Simulation summary

wurtzite ZnO with Ca on 4.17% of the cation sites, stress-free, one quasi-random Zn46Ca2O48 cell, lowest unconstrained path found for polarization reversal in 48 formula units by GGA-PBEsol (remark: not checked against measurements) -> polarization switching barrier 53.9 meV per formula unit
polar orthorhombic (Pca21) HfO2 with Ce on 6.25% of the cation sites, (001) film at 0% biaxial strain, one quasi-random Hf30Ce2O64 cell, uniform polarization reversal with oxygen crossing the cation planes, through Pbcm by DFT-LDA (remark: not checked against measurements) -> polarization switching barrier 163.4 meV per formula unit, energy difference between the reversed and initial states at fixed dopant positions -0.2 meV per formula unit, P$_s$ along c (ΔP/2) 69.2 μC cm⁻²